the Si-terminated 3C-SiC(111) surface with 2/3 ML H and 1/3 ML OH at a strain of +2% was studied in DFT (PBEsol), where its grafting energy equals -0.257 eV per site.